First-principles data

niobium disilicide (P6$_{2}$22), vacancy-mediated migration of rhenium, Nb-substitutional, in a pair with V_Nb, rich limits at Δμ$_{i}$ = 0 or zero vacancy formation energy, whichever is reached first, without other compounds by optB86b-vdW on r2SCAN geometries (remark: the same calculation in r2SCAN missed its lab check; diffusion in real samples may be far faster) → diffusion activation energy at the equilibrium vacancy concentration under Nb-rich conditions 8.42 eV, diffusion activation energy at the equilibrium vacancy concentration under Si-rich conditions 6.82 eV